First-principles data

## Ga dangling bond (backed by three N) with Si in place of the Ga near the interface of SiO2 on the polar faces of GaN, 0.7 Å inside GaN from interface 1, SiO2/GaN on the (0001) Ga face
HSE06 hybrid DFT results
remark: one site in one model; this method missed its lab check
+2/+1 CTL relative to the GaN VBM: 1.94 eV
+1/0 CTL relative to the GaN VBM: 2.88 eV

## Ga vacancy near the interface of Al2O3 on GaN(0001), GaN side of interface 2, the N-face (000-1) of GaN facing Al2O3, 4.2 Å in, 4 N neighbours
HSE06 hybrid DFT results
remark: one site in one model; this method missed its lab check
0/-1 CTL relative to the GaN VBM: 1.43 eV
trap level (0/-1) below E_C of GaN: 1.78 eV
(0/-1) charge transition level above the VBM of amorphous Al2O3: 2.91 eV
thermodynamic transition level (0/-1), energy below the conduction band minimum of amorphous Al2O3: 2.53 eV
-1/-2 CTL relative to the GaN VBM: 1.80 eV
trap level (-1/-2) below E_C of GaN: 1.41 eV